Simulation summary

1. bilayer of H-WSeTe (Se-W-Te from the bottom) in AbA CbC stacking, stacking sequence read from the bottom up, capital letters denote anions: r2SCAN+rVV10 interlayer separation measured between the facing planes of atoms 3.539 angstrom, rigid-layer shear mode frequency 8.6 1/cm, interlayer breathing frequency ωLB in the rigid-layer model 21.4 1/cm
2. parallel bilayer of Bi2Te3 in AbCaB CaBcA stacking, stacking sequence read from the bottom up, capital letters denote anions: DFT (LDA) (remark: not checked against measurements) interlayer separation measured between the facing planes of atoms 2.555 angstrom, rigid-layer shear mode frequency 18.0 1/cm, interlayer breathing frequency ωLB in the rigid-layer model 22.8 1/cm